compound & symmetry & theory & mean atomic volume [Å³ per atom] \\
\hline
PtIr2Cu3 & P-6m2 & r²SCAN-L & 14 \\
InAl$_2$N$_3$ & Cc, no. 9 & PBEsol & 12 \\